Computed values

Compound  System  Functional  Remark  Result
rearranged configuration of the OH-covered amorphous Al2O3 surface after exchange of 0.9 OH groups per nm² for Br  1.11 nm² cell  r2SCAN+rVV10  one patch of a glass that a learned potential made  mean Bader charge (added Br bonded to 1 Al) -0.80 e; mean Br-Al bond length (added Br bonded to 1 Al) 2.339 Å
Br-covered Cu(111) at a coverage of 18.2 Br atoms/nm², starting from the clean surface  0.66 nm² cell  r2SCAN+rVV10  a rebuilt layer, which a real surface needn't reach  mean Bader charge (added Br bonded to 3 Cu) -0.42 e; mean Br-Cu bond length (added Br bonded to 3 Cu) 2.472 Å
initially bare monoclinic HfO2(-111), after adsorbing 1.5 HF per nm²  1.31 nm² cell  r2SCAN+rVV10  -  mean Bader charge (added F bonded to 1 Hf) -0.77 e; mean F-Hf bond length (added F bonded to 1 Hf) 2.003 Å
TiO2(101) (anatase, initially bare) after HCl adsorption to a surface coverage of 0.9 per square nanometer  1.16 nm² cell  r2SCAN+rVV10  -  mean Bader charge (added Cl bonded to 1 Ti) -0.61 e; mean Cl-Ti bond length (added Cl bonded to 1 Ti) 2.304 Å
reconstruction of the F-bearing fluorinated (10-10) face of hexagonal wurtzite ZnO, after HF adsorption (3.0 molecules nm⁻²)  1.34 nm² cell  r2SCAN+rVV10  a rebuilt layer, which a real surface needn't reach  mean Bader charge (added H bonded to 1 O) 0.61 e; mean H-O bond length (added H bonded to 1 O) 0.971 Å
rearranged form of bare β-Ga2O3(010), after replacing 5.1 O per nm² by S  1.37 nm² cell  r2SCAN+rVV10  -  mean Bader charge (added S bonded to 2 Ga) -0.88 e; mean S-Ga bond length (added S bonded to 2 Ga) 2.216 Å
β-Si3N4(0001) with 6.0 NH2 and 6.0 NH per nm², in which Br has replaced 2.0 NH2 per nm²  1.50 nm² cell  r2SCAN+rVV10  -  mean Bader charge (added Br bonded to 1 Si) -0.75 e; mean Br-Si bond length (added Br bonded to 1 Si) 2.286 Å
initially bare bixbyite In2O3(111), after adsorbing 2.3 H per nm²  1.78 nm² cell  r2SCAN+rVV10  electrons probably enter the slab's conduction band, so it's sensitive to the cell and method  mean Bader charge (added H bonded to 1 O) 0.58 e; mean H-O bond length (added H bonded to 1 O) 0.964 Å
O-covered NiAl(110) at a coverage of 26.0 O atoms/nm², starting from the clean surface  0.92 nm² cell  r2SCAN+rVV10  a rebuilt layer, which a real surface needn't reach  mean Bader charge (added O bonded to 3 Al, with at least one of those over 0.6 Å above it) -1.72 e; mean O-Al bond length (added O bonded to 3 Al, with at least one of those over 0.6 Å above it) 1.807 Å
HBr-covered Si(100), 5.1 molecules/nm² adsorbed on the clean p(2×2) buckled-dimer reconstruction  1.18 nm² cell  r2SCAN+rVV10  a rebuilt layer, which a real surface needn't reach  mean Bader charge (added H bonded to 1 Si) -0.66 e; mean H-Si bond length (added H bonded to 1 Si) 1.484 Å
S-covered Mo(110) at a coverage of 4.8 S atoms/nm², starting from the clean surface  0.84 nm² cell  r2SCAN+rVV10  -  mean Bader charge (added S bonded to 3 Mo) -0.83 e; mean S-Mo bond length (added S bonded to 3 Mo) 2.428 Å
Si0.5Ge0.5(100), with OH on each dimer's Si and H on its Ge, on alternate sides of the row, after replacing 0.8 OH per nm² by Cl  1.23 nm² cell  r2SCAN+rVV10  one random arrangement of the alloy  mean Bader charge (added Cl bonded to 1 Ge) -0.61 e; mean Cl-Ge bond length (added Cl bonded to 1 Ge) 2.244 Å
initially bare Ru(0001), after adsorbing 11.9 O per nm²  0.76 nm² cell  r2SCAN+rVV10  -  mean Bader charge (added O bonded to 3 Ru, in an hcp hollow) -0.80 e; mean O-Ru bond length (added O bonded to 3 Ru, in an hcp hollow) 1.978 Å
a rearranged form of amorphous InGaZnO4 with OH, after adsorbing 5.2 HCl per nm²  1.16 nm² cell  r2SCAN+rVV10  a rebuilt layer, which a real surface needn't reach; one patch of a glass that a learned potential made  mean Bader charge (added Cl bonded to 1 Zn) -0.68 e; mean Cl-Zn bond length (added Cl bonded to 1 Zn) 2.270 Å
reconstructed hydroxylated hexagonal La2O3(0001) with OH groups after adsorption of 3.3 HCl/nm²  1.20 nm² cell  r2SCAN+rVV10  a rebuilt layer, which a real surface needn't reach  mean Bader charge (added H bonded to 1 La and 1 O) 0.59 e; mean H-La bond length (added H bonded to 1 La and 1 O) 2.589 Å; mean H-O bond length (added H bonded to 1 La and 1 O) 0.999 Å
H-terminated Ge(111) surface, one H atop each top Ge atom, after I substitution of 2.4 H nm⁻²  1.25 nm² cell  r2SCAN+rVV10  -  mean Bader charge (added I bonded to 1 Ge) -0.35 e; mean I-Ge bond length (added I bonded to 1 Ge) 2.559 Å
InP(110) slab with 0.7 HBr per nm² adsorbed on its originally bare surface  1.47 nm² cell  r2SCAN+rVV10  -  mean Bader charge (added Br bonded to 1 In) -0.58 e; mean Br-In bond length (added Br bonded to 1 In) 2.518 Å
S-covered RuAl(110) at a coverage of 4.0 S atoms/nm², starting from the clean surface  1.00 nm² cell  r2SCAN+rVV10  r2SCAN+rVV10's magnetism here may be an artefact  mean Bader charge (added S bonded to 1 Al and 2 Ru) -0.75 e; mean S-Ru bond length (added S bonded to 1 Al and 2 Ru) 2.268 Å; mean S-Al bond length (added S bonded to 1 Al and 2 Ru) 2.420 Å
initially bare Al(100), after adsorbing 18.9 O per nm²  1.27 nm² cell  r2SCAN+rVV10  a rebuilt layer, which a real surface needn't reach  mean Bader charge (added O bonded to 3 Al) -1.75 e; mean O-Al bond length (added O bonded to 3 Al) 1.834 Å
initially bare α-quartz SiO2(0001), closed by siloxane bridges, after adsorbing 3.5 HBr per nm²  1.44 nm² cell  r2SCAN+rVV10  a rebuilt layer, which a real surface needn't reach  mean Bader charge (added H bonded to 1 O) 0.62 e; mean H-O bond length (added H bonded to 1 O) 0.965 Å
AlN(10-10), with one F on each top Al and one H on each top N, after replacing 3.2 N per nm² by 3 F each  0.93 nm² cell  r2SCAN+rVV10  a rebuilt layer, which a real surface needn't reach  mean Bader charge (added F bonded to 2 Al) -0.92 e; mean F-Al bond length (added F bonded to 2 Al) 1.815 Å
GaAs(110) slab with 2.2 HF per nm² adsorbed on its originally bare surface  1.35 nm² cell  r2SCAN+rVV10  -  mean Bader charge (added F bonded to 1 Ga) -0.75 e; mean F-Ga bond length (added F bonded to 1 Ga) 1.777 Å
GaN(0001) with every outermost Ga singly capped (OH:H2O = 3:1), following OH → F ligand exchange at 1.0 nm⁻²  1.05 nm² cell  r2SCAN+rVV10  the polar slab has an unscreened field; the starting surface has a lower form  mean Bader charge (added F bonded to 1 Ga) -0.78 e; mean F-Ga bond length (added F bonded to 1 Ga) 1.805 Å
initially bare monoclinic ZrO2 (-111) surface at a HF coverage of 6.8 nm⁻²  1.33 nm² cell  r2SCAN+rVV10  a rebuilt layer, which a real surface needn't reach  mean Bader charge (added F bonded to 1 Zr) -0.74 e; mean F-Zr bond length (added F bonded to 1 Zr) 1.979 Å